| Compound | Space group | Case | Theory | Result |
|---|---|---|---|---|
| La5Y3O8H8 | P-4m2 | - | MACE-MPA-0 (machine-learned potential) | transverse speed of sound in a polycrystal 3.267 km/s; elastic Debye temperature 445.1 K |
| Y3Ti3Al2C2 (yttrium titanium aluminum carbide) | Cmm2 | In on the Al site (In(Al)) (12-fold site), 1 in 6 | DFT-PBE | lattice constant a 6.426 Å; lattice constant b 6.427 Å; lattice constant c 9.141 Å; mean distance from the doped site to its 12 nearest neighbours 3.195 Å; change in volume per atom 0.544 % |